{"compound": "HfAg4Te3S", "space_group": "Cm", "method": "GGA-PBEsol", "lowest Γ-point phonon frequency excluding acoustic modes (imaginary reported as negative) [1/cm]": 35.08}
{"compound": "Al4PAsSb2", "space_group": "I-4", "method": "r²SCAN", "lowest Γ-point phonon frequency excluding acoustic modes (imaginary reported as negative) [1/cm]": 88.14, "mean κ_lat (T = 300 K) [W/(m·K)]": 35.17, "in-plane (⊥ c) lattice thermal conductivity at 300 K [W/(m·K)]": 35.82, "lattice contribution to the c-axis thermal conductivity at 300 K [W/(m·K)]": 33.89, "average lattice thermal conductivity of the isotopically pure crystal at 300 K [W/(m·K)]": 35.90}
{"compound": "Al6PAs2Sb3", "space_group": "P3m1", "method": "r²SCAN", "lowest Γ-point phonon frequency excluding acoustic modes (imaginary reported as negative) [1/cm]": 39.12, "mean κ_lat (T = 300 K) [W/(m·K)]": 30.36, "in-plane (⊥ c) lattice thermal conductivity at 300 K [W/(m·K)]": 35.91, "average lattice thermal conductivity of the isotopically pure crystal at 300 K [W/(m·K)]": 30.87}
{"compound": "SrMgS2O8", "space_group": "R-3", "system": "+3% biaxial strain in the (0001) plane", "method": "r²SCAN", "lowest Γ-point phonon frequency excluding acoustic modes (imaginary reported as negative) [1/cm]": 82.73}
{"compound": "SnOsMn2", "space_group": "F-43m", "system": "on the lattice of Mn2FeSn", "method": "HSE", "lowest Γ-point phonon frequency excluding acoustic modes (imaginary reported as negative) [1/cm]": 103.7}
{"compound": "Cu4Hg", "space_group": "I4/m", "system": "+2% uniaxial strain along [110], other dimensions held", "method": "r²SCAN", "lowest Γ-point phonon frequency excluding acoustic modes (imaginary reported as negative) [1/cm]": 97.37}
{"compound": "CdBa2O3", "space_group": "Immm", "method": "MACE-MPA-0 (machine-learned potential)", "lowest Γ-point phonon frequency excluding acoustic modes (imaginary reported as negative) [1/cm]": -48.67}
{"compound": "BiCuMgK3O6", "space_group": "C2", "method": "r²SCAN", "lowest Γ-point phonon frequency excluding acoustic modes (imaginary reported as negative) [1/cm]": -48.78}